r²SCAN gives TiBe2C2 (space group Pnnm, orthorhombic) a formation energy of -0.17 eV/atom.